{"formula": "monoclinic CdLi₂SSe₂SiTe", "sg": "Cm", "case": "+2.4% equibiaxial strain in (001)", "xc": "SevenNet-l3i5 (machine-learned potential)", "E_strained − E_unstrained [meV/atom]": 3.758, "mean in-plane normal stress in the tension-positive convention [GPa]": 0.980}
{"formula": "AgGaO2", "sg": "I-42d", "case": "+1.2% uniaxial strain along [110]", "xc": "r2SCAN", "E_strained − E_unstrained [meV/atom]": 0.452, "tension-positive uniaxial stress [GPa]": 0.888}
{"formula": "wurtzite-derived zinc silicon nitride", "case": "+1.8% shear deformation between [001] and [100]", "xc": "MS1", "remark": "doubtful: the cell may not be fully relaxed", "E_strained − E_unstrained [meV/atom]": 0.962}
{"formula": "cubic tin disulfide", "sg": "Fd3̄m", "case": "ε = -3.6% along [001], all other strain components zero", "xc": "r2SCAN", "E_strained − E_unstrained [meV/atom]": 7.266, "tension-positive uniaxial stress [GPa]": -2.793}
{"formula": "cubic AlCuNiTi", "sg": "F4̄3m", "case": "under biaxial strain of +1% in the (001) plane, other dimensions fixed", "xc": "MACE-MPA-0 (machine-learned potential)", "E_strained − E_unstrained [meV/atom]": 2.541, "mean in-plane normal stress in the tension-positive convention [GPa]": 3.003}
{"formula": "rhombohedral La₄O₁₂Ti₃", "sg": "R3̄", "case": "+2.4% equibiaxial strain in (112̄0)", "xc": "PBEsol", "E_strained − E_unstrained [meV/atom]": 11.80, "mean in-plane normal stress in the tension-positive convention [GPa]": 6.241}
{"formula": "rhombohedral zirconium diselenide", "sg": "R3̄m", "case": "under biaxial strain of +1.5% in the (0001) plane, other dimensions fixed", "xc": "BEEF-vdW", "E_strained − E_unstrained [meV/atom]": 4.305, "mean in-plane normal stress in the tension-positive convention [GPa]": 1.599}
{"formula": "orthorhombic AlCo₃Mn₂", "sg": "Cmmm", "case": "+1.5% equibiaxial strain in (100)", "xc": "MACE-MPA-0 (machine-learned potential)", "E_strained − E_unstrained [meV/atom]": 5.347, "mean in-plane normal stress in the tension-positive convention [GPa]": 4.697}